Na2LaBiSe2S2 (space group No. 10) by optB88-vdW → ΔE_mix vs. P2/m Na2LaBiS4 and P2/m Na2LaBiSe4 19.16 meV per atom
Na2LaBiSe3S (space group No. 6) by LDA (remark: doubtful: it includes the strain energy of another functional's geometry) → ΔE_mix vs. P2/m Na2LaBiS4 and P2/m Na2LaBiSe4 9.290 meV per atom